Calculated properties

DFT (r2SCAN) predicts that HfZrTeSe (Pm) (2 + 2 superlattice) has an average distance between Zr and its 8 nearest neighbours of 2.962 angstrom and an average distance between Hf and its 8 nearest neighbours of 2.936 angstrom.